compound & symmetry & system & functional & remark & result \\
\hline
tetragonal SrAu2F12 & No. 115 & conduction-band electrons & r2SCAN + SOC & - & highest power factor normalised by the relaxation time at 300 K 10 ×10¹⁰ W/(m K² s); highest power factor normalised by the relaxation time at 600 K 18 ×10¹⁰ W/(m K² s); highest power factor normalised by the relaxation time at 900 K 20 ×10¹⁰ W/(m K² s) \\
rhombohedral ZrS2 & No. 166 & - & r2SCAN+rVV10 and r2SCAN & - & mean longitudinal optical phonon energy 39 meV \\
monoclinic SrNb2V2O11 & No. 8 & hole transport & r2SCAN + SOC & - & Seebeck coefficient S at T = 600 K and doping concentration 1e+18 cm⁻³ 767 uV/K; Seebeck coefficient S at T = 600 K and doping concentration 1e+19 cm⁻³ 568 uV/K; Seebeck coefficient S at T = 600 K and doping concentration 1e+20 cm⁻³ 372 uV/K; Seebeck coefficient S at T = 600 K and doping concentration 1e+21 cm⁻³ 190 uV/K \\
cubic Mg6HfS8 & No. 225 & hole transport & r2SCAN + SOC & - & highest power factor normalised by the relaxation time at 300 K 14 ×10¹⁰ W/(m K² s); highest power factor normalised by the relaxation time at 600 K 39 ×10¹⁰ W/(m K² s); highest power factor normalised by the relaxation time at 900 K 57 ×10¹⁰ W/(m K² s) \\
trigonal BaMgO2 & No. 152 & conduction-band electrons & HSE06 + SOC & - & Seebeck coefficient S at T = 900 K and doping concentration 1e+18 cm⁻³ -532 uV/K; Seebeck coefficient S at T = 900 K and doping concentration 1e+19 cm⁻³ -336 uV/K; Seebeck coefficient S at T = 900 K and doping concentration 1e+20 cm⁻³ -155 uV/K \\
La4O4Se3 & Amm2 & - & r2SCAN & - & square root of the per-axis mean-square displacement (MSD) of La at 0 K 0.033 Å; square root of the per-axis mean-square displacement (MSD) of O at 0 K 0.058 Å; square root of the per-axis mean-square displacement (MSD) of Se at 0 K 0.045 Å \\
monoclinic BaIn2As2 & No. 10 & hole transport & r2SCAN + SOC & The undoped crystal's own electrons and holes change the coefficient by 10 μV/K or more up to 10¹⁸ per cm³ at 600 K and up to 10¹⁹ at 900 K, and the second set's often at heavier doping and lower temperature too. Those values hang on the gap, and on giving electrons and holes the same relaxation time. r2SCAN usually makes a gap too narrow. HSE06 gives these bands a gap of 0.67 eV & Seebeck coefficient S at T = 900 K and doping concentration 1e+18 cm⁻³ 24 uV/K; Seebeck coefficient S at T = 900 K and doping concentration 1e+19 cm⁻³ 335 uV/K; Seebeck coefficient S at T = 900 K and doping concentration 1e+20 cm⁻³ 177 uV/K; Seebeck coefficient S at T = 900 K and doping concentration 1e+21 cm⁻³ 65 uV/K \\
monoclinic RbTaO3 & No. 12 & conduction-band electrons & HSE06 + SOC & - & highest power factor normalised by the relaxation time at 300 K 5.1 ×10¹⁰ W/(m K² s); highest power factor normalised by the relaxation time at 600 K 5.1 ×10¹⁰ W/(m K² s); highest power factor normalised by the relaxation time at 900 K 4.1 ×10¹⁰ W/(m K² s) \\